cubic NiRhTe [F$\bar{4}$3m, no. 216]; SOGGA; density of states N(E) averaged over approximately E$_F$ ± 0.2 eV 1.025 states/eV per atom; average v$_F$ 3.998 10⁵ m/s; elastic stiffness coefficient c$_{11}$ 154.7 GPa; elastic stiffness coefficient c$_{12}$ 159.7 GPa; elastic stiffness coefficient c$_{44}$ -7.46 GPa